DFT results

| Formula | Symmetry | System | Method | Remark | Result |
|---|---|---|---|---|---|
| SrCaCuGe2Si | Fmmm | neutral Ge interstitial, 24-atom cell, from the pure elements | GGA-PBEsol | - | formation energy 1.45 eV |
| KBaBi | - | (11-20) film, about 12 Å thick, with Rb for the outermost K | HSE | - | electron affinity 2.22 eV |
| diamond (C) | - | substitutional Ga dopant (GaC), 1-in-54 replacement | PET-OMat-S+D3(BJ) (machine-learned potential) | - | substitution energy 7.91 eV |
| ordered HfSe<sub>1.25</sub>Te<sub>0.75</sub> | #6 | - | vdW-DF3-opt1 | - | calculated gap between filled and empty levels 0.000 eV |
| CaMg<sub>5</sub>Cu<sub>2</sub> | #71 | (100) surface plane, film thickness 10.2 Å | LDA | - | work function 3.67 eV |
| Fe2Al | P-3m1 | (0001) surface, 7.6 Å film | LDA | - | surface energy 3.19 J/m² |
| TiMoC<sub>2</sub> | #166 | (10-10) surface plane, film thickness 3.5 Å | HSE | doubtful: it includes the strain energy of another functional's geometry | surface energy 2.87 J/m² |
| layered perovskite K<sub>2</sub>ZnF<sub>4</sub> | - | F-site O (OF) (6-fold site), 1-in-20 replacement | r²SCAN | - | substitution energy 3.81 eV |